Simulation summary

BaZnGa (Imm2), constrained to the SrZnGa lattice by r²SCAN => mean nearest-neighbour (NN) spacing 2.850 angstrom, Ba-site bond distance averaged over the first neighbor shell 3.427 angstrom